The (110) surface of Ba2S3 (I41md) (6.2 Å film) was studied in DFT-HSE06, where its calculated smallest direct gap equals 2.704 eV.
the orthorhombic CaBi2 (001) surface (Cmcm) (film thickness 9.0 Å) was studied in DFT-PBEsol, where its work function equals 3.6 eV.
Within PET-OMAD-S (machine-learned potential), a neutral vacant N site (next to 6 Mo) in hexagonal ordered W0.25Mo0.75N (P-6m2) (32 atoms per supercell, pure elements as reference) is found to have a formation energy of 1.7 eV.
Within DFT-PBEsol, the (11-20) surface of Mg3STe2 (P-3m1) (10.0 Å film) is found to have a calculated smallest direct gap of 0.495 eV.
A neutral vacant Be site in rhombohedral RbBe2BO3F2 (R32) (36 atoms per supercell, pure elements as reference) was studied in DFT-r2SCAN, where its formation energy equals 11.0 eV.
the orthorhombic TiPdSi2 (010) surface (Pmn2_1) (film thickness 11.8 Å) was studied in DFT-PBE, where its mean distance to the nearest neighbour equals 2.516 Å, its distance between the film's outermost nuclei equals 10.15 Å and its shortest distance between two atoms equals 2.432 Å.
The (001) surface of Ta2TiC3 (Immm) (18.8 Å film) was studied in DFT-PBEsol (remark: doubtful: it includes the strain energy of another functional's geometry), where its surface energy equals 4.1 J/m².
A neutral vacant C site (site 1 of 2) in 4H-silicon carbide (32-atom supercell) was studied in DFT-HSE06, where its calculated widest gap near the Fermi level equals 1.397 eV and its calculated gap between filled and empty levels equals 0.163 eV. Experiment gives undoped SiC (4H, P63mc) a band gap of 3.26 eV (below 5 K).